Computed values

When cubic Ir$_2$Th (space group Fd$\bar{3}$m) is calculated with DFT (r2SCAN), the B$_0$ is 216 GPa.